Computed values

Formula; Space group; Case; Functional; Remark; Result
Si₄Ge₃C; No. 215; -; DFT (LDA); doubtful; density of states within about 0.2 eV of the Fermi energy 0.055 states/eV per atom
La; Im-3m; -; PBE+D3(BJ)+SOC; -; "density of states within about 0.2 eV of the Fermi energy 2.949 states/eV per atom; average Fermi velocity 2.741 10⁵ m/s"
HfSi2C3; Imm2; -; rSCAN; -; density of states within about 0.2 eV of the Fermi energy 0.311 states/eV per atom
CsNdTe₂; No. 166; -; DFT (PBEsol); not the ground state; "density of states within about 0.2 eV of the Fermi energy 1.691 states/eV per atom; average Fermi velocity 0.525 10⁵ m/s; DOS spin polarization near E_F 99.77 %; largest on-site spin moment 2.988 Bohr magnetons"
Sn3Ge2Pb; Imm2; -; PBE+SOC; -; density of states within about 0.2 eV of the Fermi energy 0.099 states/eV per atom
hexagonal NiSe; P63/mmc; -; PW91; -; "density of states within about 0.2 eV of the Fermi energy 0.619 states/eV per atom; average Fermi velocity 4.478 10⁵ m/s"
Mn₂CoPd; No. 123; -; PW91; -; "density of states within about 0.2 eV of the Fermi energy 0.433 states/eV per atom; average Fermi velocity 3.544 10⁵ m/s; DOS spin polarization near E_F 65.43 %; largest on-site spin moment 3.674 Bohr magnetons"
rocksalt ZrN; No. 225; uniaxial strain ∥ [110]: -1%; PW91; -; "density of states within about 0.2 eV of the Fermi energy 0.333 states/eV per atom; average Fermi velocity 10.18 10⁵ m/s; strain energy 1.186 meV/atom; σ_uniaxial (tensile > 0) -3.300 GPa"